DFT results

## orthorhombic HfMo₂TiO₈ in Pmmm, No. 47
PBE results
density of states within about 0.4 eV of the Fermi level: 0.421 states/eV per atom
spin polarisation near the Fermi level: 82.37 %
largest spin moment on one atom: 1.591 μB

## monoclinic HfSn₂Se₆ in C2/m, No. 12, neutral interstitial copper atom, supercell size: 27 atoms
PBE+D3(BJ) results
largest shift of a host atom: 0.326 Å

## PtNiSi₂, (110) slab, thickness ~9 Å, Co replacing the outermost Ni atoms
PBE results
density of states within about 0.2 eV of the Fermi level: 0.424 states/eV per atom

## rhombohedral ScInN₂ in R3̄m, No. 166, neutral nitrogen vacancy (next to 6 In), supercell size: 32 atoms
PBEsol results
computed gap between filled and empty levels: 0.000 eV